hydroxylated α-cristobalite SiO2(101) (single silanols, 4.9 OH/nm²), band of the skeletal bend at CH bonded to two C and Hf (the 2nd highest in wavenumber of 3 such; 2 modes per cell) at the reacting site after the step O-H* + Hf(MeCp)2Me(OMe) → O-Hf(MeCp)2Me* + MeOH, A_cell = 1.6 nm² | GGA-PBEsol (remark: not checked against measurements; the product may have lower forms) | absolute IR intensity A per cell (E-field perpendicular to the surface) 0.2 km/mol